{"compound": "MgZnO2", "space_group": "P3m1, no. 156", "system": "+2% (0001) biaxial strain", "method": "GGA-PBE", "out-of-plane strain normal to (0001) [%]": -2.202}
{"compound": "BiSb3SeTe5", "space_group": "R3m, no. 160", "system": "+2% (0001) biaxial strain", "method": "PBE+D3(BJ)", "out-of-plane strain normal to (0001) [%]": -2.138}
{"compound": "Na6PBi", "space_group": "P-6m2, no. 187", "system": "+1.5% (0001) biaxial strain", "method": "GGA-PBEsol", "out-of-plane strain normal to (0001) [%]": -0.279}
{"compound": "wurtzite CdTe", "space_group": "P63mc", "system": "+0.5% biaxial strain in the (0001) plane", "method": "GGA-PBEsol", "out-of-plane strain normal to (0001) [%]": -0.375}
{"compound": "Sn6Ge3Si", "space_group": "R3m, no. 160", "system": "+0.8% (0001) biaxial strain", "method": "GGA-PBE", "out-of-plane strain normal to (0001) [%]": -0.445}
{"compound": "α-quartz SiO2", "system": "+2% (0001) biaxial strain", "method": "GGA-PBE", "out-of-plane strain normal to (0001) [%]": -0.418}
{"compound": "PbSi5C5Sn", "space_group": "P3m1, no. 156", "system": "+0.8% (0001) biaxial strain", "method": "rev-vdW-DF2", "out-of-plane strain normal to (0001) [%]": -0.132}
{"compound": "ZnSiN2", "space_group": "P3m1, no. 156", "system": "+2.4% (0001) biaxial strain", "method": "GGA-PBE", "out-of-plane strain normal to (0001) [%]": -0.991}
{"compound": "Al8Te4Se3S", "space_group": "P3m1, no. 156", "system": "-1.2% (0001) biaxial strain", "method": "r²SCAN+D3(BJ)", "out-of-plane strain normal to (0001) [%]": 0.681}
{"compound": "ScVSe2Te2", "space_group": "P-6m2, no. 187", "system": "+1% (0001) biaxial strain", "method": "PBE+D3(BJ)", "out-of-plane strain normal to (0001) [%]": -0.402}
{"compound": "Zn8S7Se", "space_group": "P3m1", "system": "-0.75% biaxial strain in the (0001) plane", "method": "GGA-PBE", "out-of-plane strain normal to (0001) [%]": 0.453}
{"compound": "otavite (CdCO3)", "space_group": "R-3c", "system": "+3% biaxial strain in the (0001) plane", "method": "GGA-PBEsol", "out-of-plane strain normal to (0001) [%]": -4.443}
{"compound": "Li2PtOsO6", "space_group": "R-3, no. 148", "system": "-1% (0001) biaxial strain", "method": "GGA-PBE", "out-of-plane strain normal to (0001) [%]": 0.984}
{"compound": "NbPBr", "space_group": "P-6m2", "system": "+1.5% biaxial strain in the (0001) plane", "method": "PBE+D3(BJ)", "out-of-plane strain normal to (0001) [%]": -0.963}
{"compound": "CaCu5-type LaCo5", "space_group": "P6/mmm", "system": "+2% biaxial strain in the (0001) plane", "method": "GGA-PBE", "out-of-plane strain normal to (0001) [%]": -2.075}
{"compound": "rhombohedral BaTiO3", "space_group": "R3m", "system": "+1.5% biaxial strain in the (0001) plane", "method": "GGA-PBEsol", "out-of-plane strain normal to (0001) [%]": -0.446}
{"compound": "Ru4Pt", "space_group": "P-3m1, no. 164", "system": "-1% (0001) biaxial strain", "method": "r²SCAN", "out-of-plane strain normal to (0001) [%]": 0.770}
{"compound": "wurtzite InN", "space_group": "P63mc", "system": "+1.6% biaxial strain in the (0001) plane", "method": "DFT-LDA", "out-of-plane strain normal to (0001) [%]": -1.332}
{"compound": "InGa3TeSe3", "space_group": "P3m1, no. 156", "system": "+0.75% (0001) biaxial strain", "method": "PBE+D3(BJ)", "out-of-plane strain normal to (0001) [%]": -0.440}
{"compound": "GeTa2C2Sn", "space_group": "P3m1, no. 156", "system": "+0.5% (0001) biaxial strain", "method": "DFT-LDA", "out-of-plane strain normal to (0001) [%]": -0.357}
{"compound": "In4Ga4SSe7", "space_group": "P3m1, no. 156", "system": "-0.75% (0001) biaxial strain", "method": "r²SCAN+D3(BJ)", "out-of-plane strain normal to (0001) [%]": 0.469}
{"compound": "Zr3CN", "space_group": "R3c, no. 161", "system": "+2.4% (0001) biaxial strain", "method": "GGA-PBE", "out-of-plane strain normal to (0001) [%]": -1.444}
{"compound": "Ta4NbC5", "space_group": "R-3m", "system": "+2% biaxial strain in the (0001) plane", "method": "DFT-LDA", "out-of-plane strain normal to (0001) [%]": -1.474}
{"compound": "HfWN2", "space_group": "P-6, no. 174", "system": "+2.25% (0001) biaxial strain", "method": "r²SCAN", "out-of-plane strain normal to (0001) [%]": -1.002}
{"compound": "MnCoSn2O6", "space_group": "R3, no. 146", "system": "-1.5% (0001) biaxial strain", "method": "GGA-PBE", "remark": "not the ground state", "out-of-plane strain normal to (0001) [%]": 1.599}
{"compound": "CdGeO3", "space_group": "R-3c, no. 167", "system": "-1% (0001) biaxial strain", "method": "GGA-PBEsol", "out-of-plane strain normal to (0001) [%]": 0.703}
{"compound": "HfVS4", "space_group": "P-3m1, no. 164", "system": "-1% (0001) biaxial strain", "method": "PBE+D3(BJ)", "out-of-plane strain normal to (0001) [%]": 0.469}
{"compound": "HfZrTi2N4", "space_group": "R3m, no. 160", "system": "+3% (0001) biaxial strain", "method": "GGA-PBE", "out-of-plane strain normal to (0001) [%]": -2.186}
{"compound": "Ga5PAs4", "space_group": "R3m", "system": "-1% biaxial strain in the (0001) plane", "method": "GGA-PBE", "out-of-plane strain normal to (0001) [%]": 0.419}
{"compound": "Ge2As2Te5", "space_group": "P-3m1", "system": "-1% biaxial strain in the (0001) plane", "method": "rev-vdW-DF2", "out-of-plane strain normal to (0001) [%]": 1.122}
{"compound": "A-type La2O3", "system": "-3% (0001) biaxial strain", "method": "GGA-PBEsol", "out-of-plane strain normal to (0001) [%]": 3.868}
{"compound": "Zr2AgC", "space_group": "P63/mmc, no. 194", "system": "+1% (0001) biaxial strain", "method": "GGA-PBEsol", "out-of-plane strain normal to (0001) [%]": -0.806}